Computed values

We ran DFT-r2SCAN on TaV6Ru5 (Immm, orthorhombic) and found that its density of states at the Fermi energy is 0.92 per eV per atom. We ran DFT-r2SCAN on NiAl6 (Cmcm, orthorhombic) and found that its density of states at the Fermi energy is 0.40 per eV per atom. We ran r2SCAN+rVV10 on Y8Sb3AsTe4 (R-3m) and found that its density of states at the Fermi energy is 0.41 per eV per atom. We ran DFT-r2SCAN on BaYPt10 (Pmmm, orthorhombic) and found that its density of states at the Fermi energy is 0.65 per eV per atom. We ran DFT-r2SCAN on LaNi4Al6 (P-6m2, hexagonal) and found that its density of states at the Fermi energy is 0.49 per eV per atom. When Sr2CoSnO6 (P4/mmm, tetragonal) is calculated with r2SCAN+U, the density of states at the Fermi energy is 0.050 per eV per atom. We ran DFT-r2SCAN on Ni4Rh4Pt (I4/mmm, tetragonal) and found that its density of states at the Fermi energy is 0.79 per eV per atom. When SrLa2As2 (P4/mbm, tetragonal) is calculated with r2SCAN+rVV10, the density of states at the Fermi energy is 0.37 per eV per atom. When BiFeIrO6 (P-31c, trigonal) is calculated with r2SCAN+U, the density of states at the Fermi energy is 0.25 per eV per atom. When Pa2ZnAl3 (P63/mmc, hexagonal) is calculated with DFT-r2SCAN, the density of states at the Fermi energy is 0.82 per eV per atom. When MnAu6Zn5 (P2/m, monoclinic) is calculated with DFT-r2SCAN, the density of states at the Fermi energy is 0.27 per eV per atom. When MoFeRh14 (P4/mmm, tetragonal) is calculated with DFT-r2SCAN, the density of states at the Fermi energy is 1.08 per eV per atom. When Zr2CuAl3 (P63/mmc, hexagonal) is calculated with DFT-r2SCAN, the density of states at the Fermi energy is 0.48 per eV per atom. When Ca2Pt2Sn3 (C2/m) is calculated with DFT-r2SCAN, the density of states at the Fermi energy is 0.40 per eV per atom. When Mn3FeRh12 (P4/mmm, tetragonal) is calculated with DFT-r2SCAN, the density of states at the Fermi energy is 0.95 per eV per atom. When V3W4Mo (P4/mmm, tetragonal) is calculated with DFT-r2SCAN, the density of states at the Fermi energy is 0.53 per eV per atom. When Mg4NiGa3 (Pmm2, orthorhombic) is calculated with DFT-r2SCAN, the density of states at the Fermi energy is 0.31 per eV per atom. When Ta3Al3B (Fd-3m) is calculated with DFT-r2SCAN, the density of states at the Fermi energy is 0.29 per eV per atom. When YCu (Cmcm, orthorhombic) is calculated with DFT-r2SCAN, the density of states at the Fermi energy is 0.83 per eV per atom. We ran DFT-r2SCAN on Hf5Si3 (I4/mcm, tetragonal) and found that its density of states at the Fermi energy is 0.95 per eV per atom. When AgTi2S4 (Fd-3m, cubic) is calculated with DFT-r2SCAN, the density of states at the Fermi energy is 0.38 per eV per atom. We ran DFT-r2SCAN on Li2AuSn (F-43m, cubic) and found that its density of states at the Fermi energy is 0.24 per eV per atom. We ran DFT-r2SCAN on TiRuPt (Cm) and found that its density of states at the Fermi energy is 0.57 per eV per atom. We ran DFT-r2SCAN on BaRh2Sn3 (Cmcm, orthorhombic) and found that its density of states at the Fermi energy is 0.38 per eV per atom.